Simulation summary

Within optB88-vdW//rev-vdW-DF2, the reaction Ru(C6H6)(chd)(g) + Al(C2H5)3(g) → RuAl(s) + 2 C6H6(g) + 3 C2H4(g) + 5/2 H2(g) (chd: 1,3-cyclohexadiene) (remark: this method missed its lab check, putting depositions too far uphill) is found to have an electronic energy of reaction of 0.28 eV, a Gibbs free energy change at 200 °C for gaseous reactants and products each at 1 bar of -3.78 eV, a Gibbs free energy change at 300 °C for gaseous reactants and products each at 1 bar of -4.49 eV and a Gibbs free energy change at 400 °C for gaseous reactants and products each at 1 bar of -5.19 eV.

Within RPBE//rev-vdW-DF2, the reaction MoI4(g) + 2 Si2H6(g) → MoSi2(s) + 2 SiI2(g) + 6 H2(g), per MoI4 consumed (remark: this method missed its lab check, putting depositions too far uphill) is found to have an electronic energy of reaction of -0.56 eV, a Gibbs free energy change at 200 °C for gaseous reactants and products each at 1 bar of -3.44 eV, a Gibbs free energy change at 300 °C for gaseous reactants and products each at 1 bar of -3.98 eV and a Gibbs free energy change at 400 °C for gaseous reactants and products each at 1 bar of -4.52 eV.

Mo(s) formation from MoI4(g) and 4 BH3(g) with 4 BH2I(g) and 2 H2(g) as by-products was studied in optB88-vdW//rev-vdW-DF2 (remark: this method missed its lab check, putting depositions too far uphill), where its electronic energy of reaction equals -1.52 eV, its Gibbs free energy change at 200 °C for gaseous reactants and products each at 1 bar equals -2.18 eV, its Gibbs free energy change at 300 °C for gaseous reactants and products each at 1 bar equals -2.29 eV and its Gibbs free energy change at 400 °C for gaseous reactants and products each at 1 bar equals -2.40 eV.

the reaction Ir(C2H4)2(acac)(g) + 1.528 B2H6(g) → Ir(s) + 1/2 Hacac(g) + 11/6 CH3CHCH2(g) + CO(g) + 55/18 BH3(g) (Hacac: acetylacetone (enol), acac: acetylacetonate) was studied in optB88-vdW//rev-vdW-DF2 (remark: this method missed its lab check, putting depositions too far uphill), where its electronic energy of reaction equals 3.08 eV, its Gibbs free energy change at 200 °C for gaseous reactants and products each at 1 bar equals -0.37 eV, its Gibbs free energy change at 300 °C for gaseous reactants and products each at 1 bar equals -0.99 eV and its Gibbs free energy change at 400 °C for gaseous reactants and products each at 1 bar equals -1.62 eV.

Within RPBE//rev-vdW-DF2, the reaction Rh(MeCp)(chd)(g) + 33/4 O2(g) → Rh(s) + C6H6(g) + 6 CO2(g) + 9/2 H2O(g) (chd: 1,3-cyclohexadiene) (remark: this method missed its lab check, putting depositions too far uphill) is found to have an electronic energy of reaction of -34.43 eV, a Gibbs free energy change at 200 °C for gaseous reactants and products each at 1 bar of -35.64 eV, a Gibbs free energy change at 300 °C for gaseous reactants and products each at 1 bar of -35.93 eV and a Gibbs free energy change at 400 °C for gaseous reactants and products each at 1 bar of -36.23 eV.

Ni(CH2CHCH2)2(g) + 7 H2(g) → Ni(s) + 6 CH4(g) was studied in rev-vdW-DF2 (remark: this method missed its lab check, putting depositions too far uphill), where its electronic energy of reaction equals -7.31 eV, its Gibbs free energy change at 200 °C for gaseous reactants and products each at 1 bar equals -5.28 eV, its Gibbs free energy change at 300 °C for gaseous reactants and products each at 1 bar equals -5.08 eV and its Gibbs free energy change at 400 °C for gaseous reactants and products each at 1 bar equals -4.85 eV.

Within r2SCAN+rVV10//rev-vdW-DF2, the reaction Rh(acac)3(g) + SiHCl3(g) + 5/2 H2(g) → RhSi(s) + 3 CH3CCH(g) + 3 CH2CO(g) + 3 HCl(g) + 3 H2O(g) (acac: acetylacetonate) (remark: this method missed its lab check, putting depositions too far uphill) is found to have an electronic energy of reaction of 10.82 eV, a Gibbs free energy change at 200 °C for gaseous reactants and products each at 1 bar of 4.06 eV, a Gibbs free energy change at 300 °C for gaseous reactants and products each at 1 bar of 2.76 eV and a Gibbs free energy change at 400 °C for gaseous reactants and products each at 1 bar of 1.47 eV.

the reaction CoH(PF3)4(g) + 1/2 H2O2(g) → Co(s) + 4 PF3(g) + H2O(g) was studied in r2SCAN+rVV10//rev-vdW-DF2 (remark: this method missed its lab check, putting depositions too far uphill), where its electronic energy of reaction equals 1.03 eV, its Gibbs free energy change at 200 °C for gaseous reactants and products each at 1 bar equals -1.86 eV, its Gibbs free energy change at 300 °C for gaseous reactants and products each at 1 bar equals -2.42 eV and its Gibbs free energy change at 400 °C for gaseous reactants and products each at 1 bar equals -2.96 eV.